| formula | space group | case | method | remark | result |
|---|---|---|---|---|---|
| Cd4 O8 Si1 Sn1 | P3m1, trigonal | - | HSE06 | - | calculated minimum vertical band gap 2.332 eV |
| Ge1 In1 Li1 Se4 | I-4, tetragonal | - | r2SCAN50 | - | calculated minimum vertical band gap 4.889 eV |
| C10H24Cu2N4O8 | P-1, triclinic | at 4 GPa | LDA | not the ground state | calculated band-gap energy 0.27 eV |
| C3 Ge6 Si5 | Cm, monoclinic | -2% uniaxial strain along [001] | GFN1-xTB (tight binding) | - | calculated band-gap energy 0.00 eV |
| C4H16Cl4FeN2 | P2_1/c, monoclinic | at 0.5 GPa | r2SCAN+D3(BJ) | without LO-TO splitting | maximum zone-center phonon frequency (no LO-TO splitting) 3376 cm-1 |
| Te6 W1 Zr2 | C2/m, monoclinic | - | rev-vdW-DF2 | - | atomic volume 27.9 Å³ per atom |
| Cd6 S2 Se3 Te1 | Pm, monoclinic | +1.6% uniaxial strain along [001] | r2SCAN | - | a 7.451 Å; b 4.315 Å; c-axis length 10.77 Å; ρ_calc 5.293 g/cm^3; average nearest-neighbor distance 2.617 Å; shortest center-to-vertex distance in the Te coordination polyhedron 2.786 Å |
| C3 Hf1 Si1 V3 | R3m, rhombohedral | - | MACE-MPA-0 (machine-learned potential) | - | bulk modulus B 199 GPa |